Calculated properties

Compound	Space group	System	Functional	Mean fractional phonon linewidth at room temperature from r²SCAN Boltzmann transport calculations [%]
CsRbHfCl₆	P3m1	temperature: 300	Boltzmann equation in r2SCAN	11.0
TiO₂	Fd3̄m	temperature: 300	Boltzmann equation in r2SCAN	47.4
RbB₃O₅	P4₁	temperature: 300	Boltzmann equation in r2SCAN	13.4
BaZnF₄	I4₁/a	temperature: 300	Boltzmann equation in r2SCAN	8.7